DFT results

Within r2SCAN+rVV10, half-Heusler TaCoSn in F-43m is found to have a compression modulus of 184 GPa.

the chalcopyrite cadmium germanium arsenide (100) surface in I-42d was studied in r2SCAN+rVV10, where its surface energy equals 0.80 J m⁻².

NiGaAl2 in Pnma was studied in r²SCAN, where its ρ equals 5.24 g cm⁻³, its signed distance to the hull of all other phases (positive above) equals 49 meV per atom, its cohesive energy of the solid equals 4.03 eV/atom and its electronic DOS g(E_F) equals 0.25 per eV per atom.

Within r²SCAN, Ca2Pd6B in Fm-3m is found to have a volume of 15.9 Å³ per atom.

CaScAsF2 in P3m1 was studied in r²SCAN, where its magnetic moment per atom equals 0.00 Bohr magnetons per atom.

Within r2SCAN+U, Zn3Ni13O16 in Pm-3n is found to have a volume of 9.2 Å³ per atom.

MgV3O7 in Cm was studied in r2SCAN+U, where its maximum local moment m_max equals 0.71 μ_B, its magnetization equals 0.00 T and its energy by which FM order is favored over the best competing order equals -6 meV per magnetic atom.

AcTaO4 in P2_1/c (temperature: 300) was studied in Boltzmann equation in PET-MAD, on a structure that the potential relaxed and DFT didn't, where its direction-averaged lattice thermal conductivity at 300 K from the phonon BTE with a machine-learning interatomic potential equals 2.50 W/m-K, its largest principal value of the lattice thermal conductivity tensor at 300 K (machine learning interatomic potential, phonon BTE) equals 3.34 W/m-K, its lattice contribution to the thermal conductivity at 300 K, minimized over direction (Boltzmann equation, ML interatomic potential) equals 1.82 W/m-K, its ratio of maximum to minimum directional lattice thermal conductivity at 300 K from the Boltzmann transport equation with a machine learning interatomic potential equals 1.83, its mean lattice contribution to the thermal conductivity at 300 K with all elements monoisotopic (Boltzmann equation, machine-learnt potential) equals 2.50 W/m-K and its average phonon broadening relative to mode frequency at 300 K from the BTE with a machine-learning force field equals 3.02 %.

Within r²SCAN, In3SnN4 in P-43m is found to have an RMS Fermi velocity v_F,rms of 6.14 10⁵ m/s, a plasma energy along the a direction of 3.43 eV, a plasma energy along the b direction of 3.43 eV and a plasma frequency for light polarized along c of 3.43 eV.

Within r²SCAN, CdMn5Al4As4Se6 in R3m (remark: without scattering by spins) is found to have a r2SCAN phonon thermal conductivity in the a direction at 300 K from Boltzmann transport theory of 9.33 W/m-K, a κ_lat,b (300 K, BTE, r2SCAN) of 9.33 W/m-K, a κ_L,c(300 K) from DFT (r2SCAN) + phonon BTE of 3.68 W/m-K, a direction-averaged phonon thermal conductivity of the isotopically pure crystal at 300 K from the Boltzmann transport equation with r2SCAN of 7.53 W/m-K and a phonon thermal conductivity κ_ph in the direction where it is highest, from the Boltzmann equation with r2SCAN at 300 K of 9.33 W/m-K.

Within r2SCAN+rVV10, CuHg2GaTe4 in Pmn21 is found to have a ρ of 7.09 g cm⁻³, a signed distance to the hull of all other phases (positive above) of 15 meV per atom and a cohesive energy of the solid of 2.56 eV/atom.

Within r2SCAN+U, MnFeO2 in P-4m2 is found to have a shear modulus G of 26 GPa and a Young's modulus of 74 GPa.

Within r2SCAN with the gap of HSE06, with independent particles, OI-titania is found to have a thin-film extinction coefficient (k) at λ = 532 nm of 0.00 and an optical constant n of the film at a wavelength of 532 nm of 2.65.

LiMgAs in F-43m was studied in HSE06, where its computed electronic band gap equals 1.94 eV.

Within the Bethe-Salpeter equation (on r2SCAN's bands), Si(SeO3)2 in P2_1/c is found to have a S_1 exciton binding energy (BSE) of 1.076 eV, a first bright exciton energy above S_1 of 0.000 meV, an energy difference ΔE between the first non-dark singlet state and the lowest singlet state of 0.000 meV, a total oscillator strength of the lowest bright exciton of 1.41 per nm³, a f_osc (first bright exciton, optimal polarization) of 4.2 per nm³ and an exciton singlet–triplet splitting of 757.4 meV.

Within r²SCAN, B2 VRu in Pm-3m is found to have a shear modulus G of 100 GPa and a Young's modulus of 264 GPa.

Within r2SCAN+rVV10, the (11-26) surface of SbPo2Te2 in R-3m is found to have a WF of 4.62 eV.

Within r2SCAN+U, Sc2MoO6 in P2/c is found to have a magnetic moment per atom of 0.00 Bohr magnetons per atom.

the BeGa2O4 (11-20) surface in R-3 was studied in r²SCAN, where its surface energy equals 1.39 J m⁻².

Within r²SCAN, Sc2WC3 in C2/m is found to have a compression modulus of 212 GPa.

Within HSE06, MgIr2O4 in Fd-3m is found to have a computed minimum direct energy gap of 2.92 eV.

Within r²SCAN, Hf2Co3Ni in R-3m is found to have a volume of 13.7 Å³ per atom.

Ca2Bi in I4/mmm was studied in r2SCAN+rVV10, where its ρ equals 4.91 g cm⁻³, its signed distance to the hull of all other phases (positive above) equals -6 meV per atom and its cohesive energy of the solid equals 3.26 eV/atom.

BaZn5 in P6/mmm (spin-orbit: if heavy) was studied in anisotropic Eliashberg theory in r2SCAN, where its r2SCAN superconducting critical temperature from the anisotropic Eliashberg equations with any spin–orbit coupling (SOC) correction applied equals 3.0 K.